{"formula": "BiScO3", "sg": "R3c", "xc": "r2SCAN", "6s-projected electron count per Bi site in the occupied bands": 1.7, "Bi 6s-band center vs. VBM (occupied states) [eV]": -8.04, "6p-projected electron count per Bi site in the occupied bands": 1.3, "Bi 6p-band center vs. VBM (occupied states) [eV]": -3.37, "3d-projected electron count per Sc site in the occupied bands": 1.2, "Sc 3d-band center vs. VBM (occupied states) [eV]": -2.69}